When the (010) surface of HgZnSSe (Pm) (10.1 Å film) is calculated with DFT-r2SCAN, the surface energy σ is 0.24 J/m^2. When the (11-20) surface of Cd4ZnSTe4 (R3m) (8.9 Å film) is calculated with WC (remark: doubtful: it includes the strain energy of another functional's geometry), the surface energy σ is 0.23 J/m^2. We ran DFT-r2SCAN on a (100)-oriented TiPd2Sn surface (I4/mmm) (8.5 Å thick layer) and found that its surface energy σ is 1.57 J/m^2. We ran DFT (LDA) on a (10-11)-oriented Ti6Ni7 surface (R-3m) (12.1 Å thick layer) (remark: doubtful: it includes the strain energy of another functional's geometry) and found that its surface energy σ is 2.73 J/m^2.